First-principles data

With HSE06 on r²SCAN+rVV10 geometries, we obtain for HfS2:Cl (space group P-3m1) with Cl substituting 2.08% of S, [Cl_S] = 6.2×10²⁰ cm⁻³ (bulk layered crystal, periodic array of neutral dopants, at the undoped r2SCAN+rVV10 lattice, no spin-orbit coupling) (remark: this method missed its lab check) an optical m* for n-type carriers of 0.674 m0 and an unscreened plasma energy ħω_p of 1.13 eV.
Calculations on 2H-WSe2 (space group P63/mmc) with Br replacing 1.56% of the Se atoms (5.0×10²⁰ cm⁻³) (bulk layered crystal, periodic array of neutral dopants, at the undoped r2SCAN+rVV10 lattice, no spin-orbit coupling) with r²SCAN on r²SCAN+rVV10 geometries (remark: the same calculation in HSE06 missed its lab check; the mass is rough, as the band is strongly mixed) yield an optical m* for n-type carriers of 0.610 m0 and an unscreened plasma energy ħω_p of 1.07 eV.
Calculations on 2H-MoSe2 (space group P63/mmc) with Cl replacing 1.56% of the Se atoms (5.0×10²⁰ cm⁻³) (bulk layered crystal, periodic array of neutral dopants, at the undoped r2SCAN+rVV10 lattice, site symmetry 3m, no spin-orbit coupling) with LAK on r²SCAN+rVV10 geometries (remark: the same calculation in HSE06 missed its lab check; another form is close in energy, and other methods may prefer it; the mass is rough, as the band is strongly mixed; the sampled k-points may miss some valleys) yield an optical m* for n-type carriers of 0.747 m0 and an unscreened plasma energy ħω_p of 0.965 eV.
With r²SCAN, we obtain for MgZnO2, Pmc2₁ phase, with 6.25% of Mg replaced by In (1.3 × 10^21 cm^-3) (ordered alloy, periodic array of neutral dopants, at the undoped r2SCAN lattice, no spin-orbit coupling) (remark: the same calculation in HSE06 missed its lab check) an optical m* for n-type carriers of 0.547 m0 and an unscreened plasma energy ħω_p of 1.83 eV.
Calculations on V-doped ZnO (P63mc, 6.25% of Zn sites substituted, 2.6×10²¹ cm⁻³) (periodic array of neutral dopants, at the undoped r2SCAN lattice, no spin-orbit coupling) with r²SCAN (remark: the same calculation in HSE06 missed its lab check) yield an optical m* for n-type carriers of 0.647 m0 and an unscreened plasma energy ħω_p of 2.37 eV.